Computed values

r2SCAN+rVV10 with HSE06 band edges predicts that a film of CdS (110) (F-43m) on CdTe (110) (F-43m) has a valence-band offset (CdS minus CdTe) of -0.72 eV and a conduction-band offset (CdS minus CdTe) of 0.10 eV. When the interface of CdTe with CdS is measured, the valence band offset is 0.94 eV (in size) and the conduction band offset is 0.03 eV (CdTe's edge is the higher, approximate, actual solar-cell interface).